{"compound": "m-phase HfO₂ (P21/c) with a titanium content of 6.25% of all cations", "system": "on a (001) polar-phase template at +1% epitaxial strain, in its own energetically favored orientation, one Hf₃₀Ti₂O₆₄ quasirandom configuration", "method": "r2SCAN+rVV10", "average length of bonds to O [angstrom]": 2.125}